Computed values

monoclinic hafnium zirconium nitride Hf5Zr3N8 (P2/m, No. 10) (biaxial ε∥ = -2.25%, (001) plane) was studied in r2SCAN, where its volume equals 11 Å³ per atom.
Within HSE12, monoclinic As3N5 (C2/c, No. 15) (P = 15 GPa) is found to have a calculated band gap of 3.3 eV.